Computed values

Formula, Case, Functional, Remark, Result
surface reaction OH(ads) → H(ads) + O(ads) on Al-terminated Ni₂Al₃(10-11), -, harmonic transition-state theory on rev-vdW-DF2, this method missed its lab check on barriers, "log10(kf/s⁻¹) at 200 °C 5.7; log10(kf/s⁻¹) at 300 °C 6.9; log10(kf/s⁻¹) at 400 °C 7.8; log10 kb (s⁻¹ per site, unit coverages) at 300 °C -0.7"
breakdown of Al(CH₃)₃* into Al(CH₃)₂* and CH₃* on an Mo(321) surface carrying a preadsorbed Al layer of 5.4 atoms per nm², 1.11 nm² surface supercell, harmonic transition-state theory on rev-vdW-DF2, "this method missed its lab check on clean surfaces' barriers; an adsorbed state may be short-lived; it may split as it lands; the barrier may be too low, as DFT didn't follow the whole path; may be too fast, as any rise to the separated fragments isn't counted", log10(kf/s⁻¹) at 200 °C 12.4; log10(kf/s⁻¹) at 300 °C 12.5; log10(kf/s⁻¹) at 400 °C 12.5